First-principles data

At the DFT-PBE level, monoclinic GeHfNiSi in Pm (+2.4% biaxial strain parallel to (001), zero out-of-plane strain) shows a mean NN distance of 2.496 angstrom, a shortest Si–neighbor distance in the first coordination shell of 2.345 angstrom and a maximum first-shell bond length around silicon of 2.473 angstrom.

At the DFT-PBE level, monoclinic Ag-Cu-Sn compound Ag$_{2}$CuSn in Pm (+1.6% [010] uniaxial strain, lateral dimensions fixed) shows a mean NN distance of 2.842 angstrom, a shortest Ag–neighbor distance in the first coordination shell of 2.794 angstrom and a maximum first-shell bond length around silver of 3.287 angstrom.

According to DFT-PBEsol, monoclinic Ge$_{2}$NbReSi$_{2}$ in Cm (+1% biaxial strain parallel to (001), zero out-of-plane strain) has a mean NN distance of 2.649 angstrom, a shortest Ge–neighbor distance in the first coordination shell of 2.665 angstrom and a maximum first-shell bond length around germanium of 2.729 angstrom.

According to DFT-PBEsol, tetragonal BeGeP$_{4}$SnZn in I$\bar{4}$ (applied [001]–[110] shear of +0.75%) has a mean NN distance of 2.251 angstrom, a shortest Be–neighbor distance in the first coordination shell of 2.160 angstrom and a maximum first-shell bond length around beryllium of 2.169 angstrom.

According to DFT-PBE, cubic Ag-Au-In compound Ag$_{2}$AuIn in Fm$\bar{3}$m (at the lattice parameters of Pd$_{2}$AuIn) has a mean NN distance of 2.816 angstrom and an average of the 8 shortest interatomic distances from the Ag site of 2.816 angstrom.

According to DFT-PBEsol, monoclinic ordered TiSi$_{0.75}$Ge$_{0.25}$ in P2/m (+2.4% biaxial strain parallel to (001), zero out-of-plane strain) has a mean NN distance of 2.630 angstrom, a shortest Ge–neighbor distance in the first coordination shell of 2.678 angstrom and a maximum first-shell bond length around germanium of 3.014 angstrom.

According to DFT-PBE, a free-standing 2D crystal of Bi$_{2}$P$_{2}$S$_{3}$SeTe$_{2}$ has a mean NN distance of 2.525 angstrom, a vertical distance between the top and bottom atoms of 6.861 angstrom, an a of 3.933 angstrom, a b lattice parameter of 7.101 angstrom and an average of the 3 shortest interatomic distances from the P site of 2.400 angstrom.

At the DFT-r2SCAN level, Ru2GeSi in P4/mmm (+2% biaxial strain in the (110) plane, other dimensions held) shows a mean NN distance of 2.567 angstrom, a shortest Ru–neighbor distance in the first coordination shell of 2.549 angstrom and a maximum first-shell bond length around ruthenium of 3.159 angstrom.

According to DFT-PBEsol, cubic magnesium lead aluminum oxide (MgPbAl$_{4}$O$_{8}$) in F$\bar{4}$3m (at the lattice parameters of MgCdAl$_{4}$O$_{8}$) has a mean NN distance of 1.932 angstrom and an average of the 4 shortest interatomic distances from the Pb site of 2.136 angstrom.

According to DFT-PBEsol, tetragonal Mn-Fe-Ni compound Mn$_{3}$Fe$_{3}$Ni$_{4}$ in P4/mmm (+3.6% [110] uniaxial strain, lateral dimensions fixed) (remark: doubtful) has a mean NN distance of 2.463 angstrom, a shortest Fe–neighbor distance in the first coordination shell of 2.433 angstrom and a maximum first-shell bond length around iron of 2.534 angstrom.

At the DFT-PBEsol level, GeSiN2O in Cc (+3% biaxial strain in the (010) plane, other dimensions held) shows a mean NN distance of 1.715 angstrom, a shortest Si–neighbor distance in the first coordination shell of 1.642 angstrom and a maximum first-shell bond length around silicon of 1.758 angstrom.

At the DFT-PBEsol level, a free-standing 2D crystal of AsSe$_{4}$Ta shows a mean NN distance of 2.535 angstrom, a vertical distance between the top and bottom atoms of 3.408 angstrom, an a of 3.459 angstrom, a b lattice parameter of 6.337 angstrom and an average of the 6 shortest interatomic distances from the Ta site of 2.578 angstrom.

According to DFT-PBEsol, Nb3TiO8 in P2/m (+1.5% uniaxial strain along [001], other dimensions held) has a mean NN distance of 2.002 angstrom, a shortest Nb–neighbor distance in the first coordination shell of 2.018 angstrom and a maximum first-shell bond length around niobium of 2.069 angstrom.

At the DFT-PBEsol level, trigonal yttrium gallium nitride (YGaN$_{2}$) in P3m1 (at the lattice parameters of InGaN$_{2}$) shows a mean NN distance of 1.972 angstrom and an average of the 4 shortest interatomic distances from the Y site of 2.145 angstrom.

At the DFT-PBE level, triclinic Ge$_{2}$Mg$_{4}$N$_{8}$SiSn in P1 (applied [001]–[100] shear of +0.75%) shows a mean NN distance of 1.904 angstrom, a shortest N–neighbor distance in the first coordination shell of 1.773 angstrom and a maximum first-shell bond length around nitrogen of 2.175 angstrom.

At the DFT-PBE level, a sheet of TiMoTe4 (on the lattice of WMoTe4) shows a mean NN distance of 2.749 angstrom, a vertical distance between the top and bottom atoms of 3.670 angstrom and an average of the 8 shortest interatomic distances from the Ti site of 2.939 angstrom.

According to DFT-PBE, monoclinic ordered Ge$_{0.5}$Si$_{0.5}$O$_{2}$ in C2 (+1.5% biaxial strain parallel to (001), zero out-of-plane strain) has a mean NN distance of 1.658 angstrom, a shortest O–neighbor distance in the first coordination shell of 1.618 angstrom and a maximum first-shell bond length around oxygen of 1.757 angstrom.

According to PBE+D3(BJ), In3GaSe4 in P3m1 (+2% biaxial strain in the (0001) plane, other dimensions held) has a mean NN distance of 2.637 angstrom, a shortest Ga–neighbor distance in the first coordination shell of 2.566 angstrom and a maximum first-shell bond length around gallium of 2.639 angstrom.

At the DFT-PBEsol level, tetragonal Fe-Pt-Ni compound FePt$_{2}$Ni$_{9}$ in P4/mmm (+3% biaxial strain parallel to (110), zero out-of-plane strain) shows a mean NN distance of 2.516 angstrom, a shortest Pt–neighbor distance in the first coordination shell of 2.522 angstrom and a maximum first-shell bond length around platinum of 2.631 angstrom.

According to DFT-PBEsol, WP2 in C2/m (+4.5% shear strain between [010] and [001]) has a mean NN distance of 2.375 angstrom, a shortest P–neighbor distance in the first coordination shell of 2.187 angstrom and a maximum first-shell bond length around phosphorus of 2.789 angstrom.

At the DFT-r2SCAN level, AgSbSSe in R3m (on the lattice of AgAuSSe) shows a mean NN distance of 2.581 angstrom and an average of the 4 shortest interatomic distances from the Sb site of 2.777 angstrom.

According to DFT-PBE, orthorhombic ordered Si$_{0.125}$Ge$_{0.875}$ in Pmm2 (+1% biaxial strain parallel to (001), zero out-of-plane strain) has a mean NN distance of 2.477 angstrom, a shortest Si–neighbor distance in the first coordination shell of 2.419 angstrom and a maximum first-shell bond length around silicon of 2.475 angstrom.

At the DFT-PBEsol level, orthorhombic gallium aluminum nitride (GaAl$_{2}$N$_{3}$) in Cmc2$_{1}$ (applied [010]–[100] shear of +3%) shows a mean NN distance of 1.896 angstrom, a shortest Ga–neighbor distance in the first coordination shell of 1.947 angstrom and a maximum first-shell bond length around gallium of 1.958 angstrom.

At the PBE+D3(BJ) level, orthorhombic tungsten tin sulfide (WSn$_{3}$S$_{8}$) in Imm2 (at the lattice parameters of WMo$_{3}$S$_{8}$) shows a mean NN distance of 2.394 angstrom and an average of the 6 shortest interatomic distances from the Sn site of 2.542 angstrom.

At the rev-vdW-DF2 level, monoclinic Ca$_{3}$O$_{6}$S in P2$_{1}$/m (at the lattice parameters of Pb$_{3}$SO$_{6}$) shows a mean NN distance of 1.833 angstrom and a mean radius of the first coordination shell around the calcium site of 2.213 angstrom.

At the DFT-PBE level, MnP-type FeP in Pnma (-3% biaxial strain parallel to (010), zero out-of-plane strain) shows a mean NN distance of 2.184 angstrom, a shortest P–neighbor distance in the first coordination shell of 2.184 angstrom and a maximum first-shell bond length around phosphorus of 2.537 angstrom.

At the DFT-PBEsol level, orthorhombic Rh-Co-Cu-Al compound Rh$_{2}$Co$_{4}$CuAl$_{7}$ in Amm2 (applied [100]–[010] shear of +1.8%) shows a mean NN distance of 2.458 angstrom, a shortest Rh–neighbor distance in the first coordination shell of 2.480 angstrom and a maximum first-shell bond length around rhodium of 2.953 angstrom.

According to DFT-PBEsol, Y2BiO2 in I4/mmm (+1.5% biaxial strain in the (001) plane, other dimensions held) has a mean NN distance of 2.492 angstrom, a shortest Y–neighbor distance in the first coordination shell of 2.223 angstrom and a maximum first-shell bond length around yttrium of 2.223 angstrom.

At the DFT-PBEsol level, trigonal ordered Sn$_{0.5}$Si$_{0.5}$O$_{2}$ in P$\bar{3}$m1 (at the lattice parameters of GeSiO$_{4}$) shows a mean NN distance of 1.649 angstrom and an average of the 4 shortest interatomic distances from the Sn site of 1.785 angstrom.

At the DFT-PBE level, Ga2NAs in P-4m2 (+2.25% shear strain between [001] and [110]) shows a mean NN distance of 2.161 angstrom, a shortest Ga–neighbor distance in the first coordination shell of 2.085 angstrom and a maximum first-shell bond length around gallium of 2.094 angstrom.

At the DFT-PBE level, In2Ga3N2As3 in Imm2 (+1% uniaxial strain along [100], other dimensions held) shows a mean NN distance of 2.328 angstrom, a shortest As–neighbor distance in the first coordination shell of 2.445 angstrom and a maximum first-shell bond length around arsenic of 2.612 angstrom.

At the DFT-PBE level, PbTiSb₂ in R3m (-3.6% strain along the [0001] axis, no transverse cell relaxation) shows a mean NN distance of 2.731 angstrom, a shortest Sb–neighbor distance in the first coordination shell of 2.598 angstrom and a maximum first-shell bond length around antimony of 2.714 angstrom.